Calculations on AgCuAuInBi2 (Pm) (2 + 2 superlattice) with GGA-PBEsol yield a reflectance at 589 nm of 70.09 %, a refractive index at 589 nm of 1.951, an extinction coefficient at 589 nm of 4.169, a refractive index at 193 nm of 0.887 and an extinction coefficient at 193 nm of 1.833.
Calculations on hexagonal As1 Au1 Ba1 (P63/mmc, #194) with GGA-PBEsol yield a reflectance at 589 nm of 51.93 %, a refractive index at 589 nm of 3.325, an extinction coefficient at 589 nm of 2.993, a refractive index at 193 nm of 1.541 and an extinction coefficient at 193 nm of 1.721.
With r²SCAN, we obtain for orthorhombic Hg1 Se1 Sn1 (Cmme, #67) a reflectance at 589 nm of 54.41 %, a refractive index at 589 nm of 4.558, a refractive index at 193 nm of 0.928 and an extinction coefficient at 193 nm of 1.607.
With GGA-PBEsol, we obtain for Al4N2PAs (Amm2) a reflectance at 589 nm of 22.22 %, a refractive index at 589 nm of 2.742, an extinction coefficient at 589 nm of 0.315, a refractive index at 193 nm of 2.244 and an extinction coefficient at 193 nm of 2.437.
With r²SCAN, we obtain for hexagonal Ge1 Ni1 V1 (P-6m2, #187) a reflectance at 589 nm of 47.36 %, a refractive index at 589 nm of 3.550, a refractive index at 193 nm of 1.871 and an extinction coefficient at 193 nm of 2.161.
Calculations on orthorhombic Cd1 In1 Si2 Sr4 (Pmm2, #25) (periodic 2/2 multilayer) with GGA-PBEsol yield a reflectance at 589 nm of 43.53 %, a refractive index at 589 nm of 2.823, an extinction coefficient at 589 nm of 2.320, a refractive index at 193 nm of 0.962 and an extinction coefficient at 193 nm of 1.624.
With GGA-PBEsol, we obtain for orthorhombic Co1 Fe1 Ga1 Mn1 (Pmm2, #25) (periodic 2/2 multilayer) (remark: doubtful) a reflectance at 589 nm of 61.87 %, a refractive index at 589 nm of 3.469, an extinction coefficient at 589 nm of 4.052, a refractive index at 193 nm of 1.747 and an extinction coefficient at 193 nm of 1.658.
Calculations on rhombohedral C1 Cd1 Ti2 (R-3m, #166) with LAK yield a reflectance at 589 nm of 48.73 %, a refractive index at 589 nm of 2.985, an extinction coefficient at 589 nm of 2.722, a refractive index at 193 nm of 1.273 and an extinction coefficient at 193 nm of 2.297.
With GGA-PBEsol, we obtain for tetragonal Hg2 O1 Te1 (I-42d, #122) a reflectance at 589 nm of 39.63 %, a refractive index at 589 nm of 2.871, an extinction coefficient at 589 nm of 2.009, a refractive index at 193 nm of 1.542 and an extinction coefficient at 193 nm of 1.797.
With TPSS, we obtain for orthorhombic S1 Se1 Ti1 (Imma, #74) (periodic 1/1 multilayer) a reflectance at 589 nm of 34.77 %, a refractive index at 589 nm of 2.441, an extinction coefficient at 589 nm of 1.769, a refractive index at 193 nm of 0.935 and an extinction coefficient at 193 nm of 1.426.
With GGA-PBEsol, we obtain for orthorhombic Fe1 Mn1 Zn2 Zr4 (Pmma, #51) (periodic 2/2 multilayer) a reflectance at 589 nm of 55.71 %, a refractive index at 589 nm of 3.391, an extinction coefficient at 589 nm of 3.368, a refractive index at 193 nm of 1.162 and an extinction coefficient at 193 nm of 2.222.
With GW (G₀W₀@HSE06), we obtain for LaYAl2O6 (P4/mmm) (2 + 2 superlattice) a reflectance at 589 nm of 10.80 %, a refractive index at 589 nm of 1.979 and an extinction coefficient at 589 nm of 0.000.